formula & space group & system & method & remark & result \\
\hline
gas-phase dissociation SiCl3(OCH2CF3)⁺ → SiCl3 + OCH2CF3⁺ (rearranged) & - & - & ωB97M-V//ωB97X-D3(BJ) & not checked against measurements & energy of dissociation at 0 K 1.87 eV \\
rhombohedral ZnInGaO4 (indium gallium zinc oxide) & R3m & Li-for-Zn substitution, ordered model, charge -1, no free-carrier scattering, 1e20 defects/cm³ & HSE06 (partly with r2SCAN force constants) + T-matrix and Boltzmann transport & the same calculation in r2SCAN missed its lab check on dopants that give free carriers; the defect's scattering is probably a little low; the real, disordered material conducts heat much less well & mean defect-induced phonon scattering rate at 0.5 THz 0.0055 ns⁻¹; mean defect-induced phonon scattering rate at 1 THz 0.093 ns⁻¹; mean defect-induced phonon scattering rate at 1.5 THz 0.48 ns⁻¹; mean defect-induced phonon scattering rate at 2 THz 1.7 ns⁻¹; mean defect-induced phonon scattering rate at 3 THz 24 ns⁻¹; mean defect-induced phonon scattering rate at 4 THz 39 ns⁻¹ \\
magnesium-doped HfO2 in the polar Pca2_1 phase, Mg on 3.12% of cation sites with compensating V_O on 1.56% of O sites & - & stress-free, one quasi-random Hf31MgO63 cell & r2SCAN+rVV10 & not checked against measurements & Hill-averaged bulk modulus 222 GPa; shear modulus (Voigt–Reuss–Hill average) 114 GPa \\
iPrOH adsorbed on amorphous SiO2 with 4.1 Si-CH3 per nm² & - & coverage 0.69 per nm², intact & HSE06-D3//r2SCAN+rVV10 & not checked against measurements; one small patch, and a learned potential made the glass & electronic adsorption energy ΔE_ads, exothermic negative -0.57 eV \\
cubic Si (silicon) & Fd-3m & H_i at the core of the undissociated screw dislocation, Burgers vector 1/2⟨110⟩, line along ⟨110⟩, core structure: glide set, reconstructed with a double period, one defect per 15.4 Å of line & HSE06 on r2SCAN geometries & the same calculation in r2SCAN missed its lab check & binding energy to the dislocation (positive = attractive) at a Fermi level 0.22 eV above the VBM 0.78 eV; binding energy to the dislocation (positive = attractive) at a Fermi level 0.95 eV above the VBM 0.87 eV \\
isolated TiO2(001) slab of 6 cation layers cleaved from bulk anatase (I41/amd) & - & 2×2 cell, with 3 HCl taken up on each face per 57 Å² cell & r2SCAN+rVV10 & not checked against measurements; sensitive to the arrangement of H & mean bond length of Cl bound to 1 cation (at the face with the higher vacuum level) 2.36 Å; mean Bader charge of Cl bound to 1 cation (at the face with the higher vacuum level) -0.62 e; mean cation–Cl bond length for 2-coordinate Cl on the higher-vacuum-level side 2.46 angstrom; average Bader charge of Cl bonded to 2 cations at the surface with the higher vacuum level -0.61 e; mean cation–O bond length for 2-coordinate O on the higher-vacuum-level side 1.79 angstrom; average Bader charge of O bonded to 2 cations at the surface with the higher vacuum level -1.04 e \\
monoclinic hafnia & - & interstitial N atom, net spin 1 μB at charge +2 and 0 μB at charge +1 & HSE & such values missed their lab check & relaxation energy in charge state +2, from the equilibrium geometry of charge state +1 1.81 eV; S (q = +2, from the q = +1 geometry) 54; accepting-mode phonon energy ħΩ for charge state +2, along the +2/+1 configuration coordinate 30 meV; relaxation energy in charge state +1, from the equilibrium geometry of charge state +2 2.07 eV; S (q = +1, from the q = +2 geometry) 40; accepting-mode phonon energy ħΩ for charge state +1, along the +2/+1 configuration coordinate 48 meV \\
gas-phase reaction Si(CH3)3(OC(CH3)(CHC(CH3)(O))) → Si(CH3)3(OH) + CH3C(O)CHCCH2 & - & - & r2SCAN+rVV10//PBE0-D3(BJ) & the same calculation in ωB97M-V missed its lab check on main-group barriers & ΔH‡_298 (single step) 292.4 kJ/mol \\
vapor-phase conversion of Ir(CH2CHCH2)(CO)3 and AlCl3 into IrCl(CO)3 and Al(CH2CHCH2)Cl2 by exchange of ligands & - & - & collision-limit rate theory on ωB97M-V//ωB97X-D3(BJ) & not checked against measurements; no saddle was found, and the real rate may be far lower; one step's saddle wasn't found in DFT & log10 per-collision reaction probability (upper bound, 100 °C, high-pressure limit) -9.1; log10 per-collision reaction probability (upper bound, 200 °C, high-pressure limit) -6.8; log10 per-collision reaction probability (upper bound, 300 °C, high-pressure limit) -5.3; log10 per-collision reaction probability (upper bound, 400 °C, high-pressure limit) -4.3 \\
Ta2AlC & P63/mmc & H trapped at a vacancy of Ta, H next to 1 Al and 2 Ta, including the vacancy's formation, H taken from H2 gas, removed Ta referred to the pure element & r²SCAN & not checked against measurements & dissolution energy neglecting zero-point vibrations 3.26 eV; heat of solution with zero-point correction 3.34 eV \\
the gas-phase dissociation ZnMeF → ZnF + CH3 & - & - & ωB97M-V//ωB97X-D3(BJ) & not checked against measurements & bond dissociation energy (BDE) at 0 K 3.28 eV \\
hydroxylated α-Al2O3(0001), with 15.3 bridging OH per nm² & - & band of the bend of OH bonded to two Al and Hf (the lower in wavenumber of 2 such; 2 modes per cell) at the reacting site before the step O-HfCl3* + H2O → O-HfCl2(OH)* + HCl (earlier: HfCl4 binds at O-H and loses Cl as HCl), 1.4 nm² cell & GGA-PBEsol & not checked against measurements; less sure, as it couples to atoms that were held; rough, from few k-points & in-plane infrared intensity I_x + I_y per cell 880 km/mol \\